Simulation summary

Calculations on a Ti substitutional on W in 2H-tungsten diselenide (2H structure, lattice parameters fixed at measured values, net charge -2) with r2SCAN meta-GGA yield a q_Bader(Se) averaged over 6 atoms 2.5 Å from the defect center of -0.66 e, a q_Bader(W) averaged over 6 atoms 3.3 Å from the defect center of 1.05 e and a q_Bader(Se) averaged over 3 atoms 4.1 Å from the defect center of -0.57 e.
With DD-PBE0, we obtain for an O vacancy in amorphous In-Ga-Zn oxide (In:Ga:Zn = 2:1:3) (remark: a learned potential made the glass; not checked against measurements) a site-to-site spread (SD) of the lowest single-jump vacancy barrier, q = +2 of 0.28 eV.
Calculations on the second intermediate in the aqueous cleavage of the Si-N bond of SiH2(NH2)-NHSiH3 (a cluster model of hydrogen-rich nitride or polysilazane) by acid hydrolysis with H3O⁺ (3 further explicit waters, etchant at 1 mol/L, associative path; at this point: adduct) with ωB97M-V/SMD//B3LYP-D4 yield a Si-N Wiberg bond order (bond to the leaving group) of 0.75, a partial charge on the central Si from IAO population analysis of 1.25 e, a partial charge on the leaving nitrogen from intrinsic atomic orbital analysis of -1.17 e and a Si-O WBO (newly formed bond) of 0.51.
With r2SCAN ΔSCF on r2SCAN+rVV10 geometries, we obtain for a surface Al atom (bonded to 3 O, and to F of the adsorbate; 0.3 Å above the adsorbate-free surface's top heavy atom) beside intact adsorbed WF6 on bare (0001) surface of α-Al₂O₃ (surface coverage 0.73 nm⁻²) (remark: its lab check passed, but had no case like this; partly dissociated, with a bond stretched by over 18%; its calibration, in a metal, may not carry over; at best metastable, as a reacted form is lower; a bond of the surface opens) an Al 2p3/2 binding energy (referenced to the vacuum level of the adsorbate-free surface, calibrated to one measured line) of 78.83 eV.
With ωB97M-V/SMD//B3LYP-D4 with no outer waters, we obtain for the aqueous [WO₂F₃(H₂O)]⁻ ion (distorted coordination octahedron, total spin 0) an IAO charge on W of 2.17 e, an average IAO charge per F ligand of -0.60 e, an aqua ligand charge (IAO) of 0.13 e, an average oxo ligand charge (IAO) of -0.75 e and a partial charge on the most positive H atom from intrinsic atomic orbital analysis of 0.435 e.
With ωB97M-V//ωB97X-D3(BJ), we obtain for the complex between the products RhI(CO)₂ and HCl of the gas-phase RhCl(CO)₂ + HI protolysis (singlet spin state) (remark: not checked against measurements) a ΔH(298 K) relative to separated reactants of -102.3 kJ/mol.
With scalar-relativistic r2SCAN, we obtain for an isolated pair of neutral Sr and Sn atoms (lowest electronic state found) an ε_HOMO(R = 2.2 Å) of -3.46 eV, an ε_HOMO(R = 2.4 Å) of -3.08 eV, an ε_HOMO(R = 2.6 Å) of -3.59 eV and an ε_HOMO(R = 2.8 Å) of -3.72 eV.
With B2GP-PLYP-D3(BJ)//ωB97X-D3(BJ), we obtain for the gas-phase dissociative ionization e⁻ + TaCl2Br → TaCl2 + Br⁺ + 2 e⁻ (remark: not checked against measurements; a ground state's spin is unsure) a 0 K thermochemical threshold energy of 15.79 eV.